| Crystal | Space group | Theory | Remark | Average DOS within approximately ±0.4 eV of the Fermi level [states/eV per atom] |
|---|---|---|---|---|
| AuCu3-type LuGa3 | - | DFT-r2SCAN | doubtful | 0.300 |
| HfZr2TiN4 | Pmm2 | DFT-PBE | - | 0.302 |